Simulation summary

formula  space group  system  method  IPA optical dielectric constant
TaBiK2O6  No. 166  gap: HSE06, wavelength: 589, thickness: 500  r2SCAN with independent particles and HSE06's gap  5.08
GaLuO3  No. 194  gap: HSE06, wavelength: 589, thickness: 500  r2SCAN with independent particles and HSE06's gap  3.71